Simulation summary

thermal ALD of NbSi2 on Si-terminated NbSi2(10-12) from NbCp(CO)4, then SiH2I2, doses: 10 Pa for 2 s then 100 Pa for 10 s, with 5 s purges
functional: a mean-field microkinetic model on r2SCAN+rVV10//rev-vdW-DF2 (worse than guessing on published processes)
remark: this model missed its lab check; the model has no sink for the precursor's carbon, so any that stays limits growth; some by-products' volatility is assumed; saturation is unsure, as dense layers rebuild the surface; no growth of NbSi2; that may be false, as this functional puts deposition too far uphill
net Nb growth per cycle (200 °C): 0.00 atoms/nm²
net Si growth per cycle (200 °C): 0.00 atoms/nm²